Calculated properties

| Crystal | Symmetry | Method | Energy of mixing from Cu2SiSSe2 and Ag2SiSSe2 in the Cmc21 structure [meV/atom] |
|---|---|---|---|
| AgCu₃Si₂S₂Se₄ | No. 1 | HSE06 | 7.170 |